Q: What does LAK on r2SCAN geometries give for an O atom (bonded to 1 In and 2 Ga; 3.96 Å from the defect) at interstitial H (charge -1; as a hydroxyl; nearest metals Ga at 2.3 Å, Ga at 2.4 Å, Ga at 3.0 Å, Ga at 3.0 Å and Ga at 3.1 Å) in a-InGaZnO4 at a low density of 5.53 g/cm³ (remark: such values missed their lab check; a learned potential made the glass; metals trap two of the electrons, and in HSE06 such forms are almost never as stable as charge +1; includes a lasting rearrangement of the glass)?
A: The quadrupole coupling C_Q of ¹⁷O is 5.31 MHz.

Q: What does transition-state theory on rev-vdW-DF2//r2SCAN+rVV10 give for tetraisopropoxohafnium adsorbed on a full inhibitor layer of (dimethylamino)trimethylsilane (bound by SiMe3(NMe2) → SiC5H14N* + ½ H2; 2.0 per nm²), less one molecule per cell, on bare W(110) (1.48 nm² cell, gas at 10 Pa) (remark: not checked against measurements; with estimated vibrations)?
A: The log10 of the equilibrium fractional coverage by the intact molecule, ignoring reactions (250 °C) is -6.7.

Task: estimate the r2SCAN+rVV10 result for a surface F atom (bonded to Al; 0.3 Å above the adsorbate-free surface's top heavy atom) beside intact adsorbed EtSH on amorphous Al2O3 with a surface fluorine density of 7.2 nm⁻² (coverage 0.90 × 10¹⁴ cm⁻²) (remark: one small patch, and a learned potential made the glass; the surface is metastable, as it has a lower form; a bond of the surface opens).
Answer: bond length F-Al 1.67 Å

Q: What does HSE06-D3(BJ)//r2SCAN+rVV10 with a CCSD(T) cluster correction give for the etch step (*Si)SiCl3 + Cl(g) → *Si• + SiCl4(g) (Cl• breaking the last Si-Si back bond; once the site has reacted with 2 Cl2) on (2×1) Si(100) with Cl on every dimer atom, one each (1.18 nm² supercell) (remark: this method missed its lab check on barriers; includes the strain of a crowded layer; semilocal DFT tends to lower or remove radicals' barriers; without the halogen atom's spin-orbit coupling)?
A: The transition-state energy (relative to the separated reactants) is 0.48 eV.